Task: estimate the DFT-PBE result for Y2ScInN4(11-20) surface in R-3m (thickness t = 8.5 Å).
Answer: EA 2.86 eV

Q: What does DFT-PBE give for a neutral Ni vacancy defect in NiO (nickel oxide) in R-3m (calculated in a cell of 28 atoms) (remark: doubtful)?
A: The net magnetic moment of the simulation cell (spin only) is 0.000 Bohr magnetons.